Simulation summary

- KLiSnS2 (C2/m): r2SCAN with spin–orbit coupling spin splitting ΔE_VB 0.00 meV, linear-in-k valence-band spin-splitting parameter 0.00 eV Å, conduction-band spin splitting 0.00 meV, coefficient α of the linear-in-k spin splitting in the conduction band 0.00 eV Å
- MoO3 (Pnma): r2SCAN with spin–orbit coupling spin splitting ΔE_VB 0.00 meV, linear-in-k valence-band spin-splitting parameter 0.00 eV Å, conduction-band spin splitting 0.00 meV, coefficient α of the linear-in-k spin splitting in the conduction band 0.00 eV Å